DFT (PBEsol) run on rhombohedral Zn6S4TeSe (space group R3) finished: energy of mixing ΔE_mix (reference states: Zn3S2Se and Zn3S2Te, both in space group R3) = 1.608 meV per atom